Calculated properties

Q: What does r²SCAN+rVV10 give for KNaPo (Pnma)?
A: The magnitude of e²qQ/h at the Na site is 0.409 MHz, the highest ν_NQR(Na) is 0.205 MHz, the EFG Vzz (Po) is 7.01 ×10²¹ V/m² and the EFG asymmetry parameter η at the Po site is 0.75.

Task: estimate the r2SCAN result for ZrTi4Mn5 (P4/mmm).
Answer: 450 nm reflectance 45 %, 550 nm reflectance 43 %, 633 nm reflectance 46 % and 650 nm reflectance 47 %